First-principles data

When a Mg substitutional on Ga next to a Mn substitutional on Ga in wurtzite GaN (charge -1, spin 2, about Cs symmetry, nucleus: Ga with 4 N at 1.92 to 1.95 Å, 3.21 Å from the atom with the most spin, mean of 2 alike) is calculated with DFT-HSE06, the quadrupole coupling eQVzz/h of ⁶⁹Ga is -4.27 MHz, the field-gradient asymmetry η is 0.35, the net spin on the atom (in its Voronoi cell) is 0.011 electrons, the net s spin on the atom (in its PAW sphere) is 0.003 electrons, the net p spin on the atom (in its PAW sphere) is 0.005 electrons and the net d spin on the atom (in its PAW sphere) is 0.003 electrons.
When a Be substitutional on Ga next to a Ca substitutional on Ga in beta-Ga2O3 (charge -1, spin 1/2, on the Ga site with 4 O at a mean 1.84 Å and the Ga site with 6 O at a mean 2.00 Å, about C1 symmetry, nucleus: Ga with 4 O at 1.84 to 1.87 Å, 2.92 Å from the atom with the most spin) is calculated with r2SCAN on HSE06 geometries, the quadrupole coupling eQVzz/h of ⁶⁹Ga is 20.7 MHz and the net spin on the atom (in its Voronoi cell) is -0.002 electrons.